DFT results

Q: What does DFT-PBEsol give for Rh_6 adsorbed on TMS-functionalized α-cristobalite SiO2(101) (2.4 O-TMS and 2.4 OH groups per nm²) (no reaction with the surface) (remark: the same calculation in r2SCAN+rVV10 missed its lab check; may include a change of the surface itself; an atom lies within the surface; the flat form isn't level)?
A: The energy of the heaped or upright form less the flat-lying form is -1.70 eV.

Q: What does RPBE give for the TiN(100)-supported Au_3 cluster (bare support) (no reaction with the surface) (remark: the same calculation in r2SCAN+rVV10 missed its lab check)?
A: The energy of the heaped or upright form less the flat-lying form is 0.73 eV.

Task: estimate the HSE06+D3(BJ)//r2SCAN+rVV10 result for Ta_6 on clean α-Al2O3(0001) (no reaction with the surface) (remark: the same calculation in r2SCAN+rVV10 missed its lab check; the program warned about an electronic state; the flat form isn't level).
Answer: energy of the heaped or upright form less the flat-lying form 0.55 eV

Q: What does RPBE give for Bi_6 on Ru(0001)-(2×2)-O (0.25 ML, hcp sites) (no reaction with the surface) (remark: the same calculation in r2SCAN+rVV10 missed its lab check; a larger cell may hold a lower, longer shape; the flat form isn't level)?
A: The energy of the heaped or upright form less the flat-lying form is -0.11 eV.

Task: estimate the DFT-PBEsol result for a 4-atom Mn cluster on monolayer MoS2 (unreacted with the surface) (remark: the same calculation in r2SCAN+rVV10 missed its lab check; rests on an intact structure that is metastable against reacting with the surface; its magnetic state differs between methods).
Answer: energy of the heaped or upright form less the flat-lying form -0.33 eV

Q: What does r2SCAN+rVV10 give for a 5-atom Ag cluster on bare θ-TaN(0001), ending in Ta (unreacted with the surface) (remark: this method missed its lab check; the slab's magnetism may be an artefact)?
A: The energy of the heaped or upright form less the flat-lying form is 1.19 eV.

Q: What does DFT-PBEsol give for Ir_3 on monolayer h-BN (no reaction with the surface) (remark: the same calculation in r2SCAN+rVV10 missed its lab check)?
A: The energy of the heaped or upright form less the flat-lying form is -0.64 eV.

Q: What does DFT-PBEsol give for a 6-atom Zn cluster on Si(111), with one H on each top Si atom (unreacted with the surface) (remark: the same calculation in r2SCAN+rVV10 missed its lab check; a larger cell may hold a lower, longer shape; rests on an intact structure that is metastable against reacting with the surface)?
A: The energy of the heaped or upright form less the flat-lying form is -0.08 eV.

Q: What does HSE06+D3(BJ)//r2SCAN+rVV10 give for a 6-atom Cu cluster on bare β-Si3N4(0001) (unreacted with the surface) (remark: the same calculation in r2SCAN+rVV10 missed its lab check; the surface is metastable, as it has a lower form)?
A: The energy of the heaped or upright form less the flat-lying form is 0.28 eV.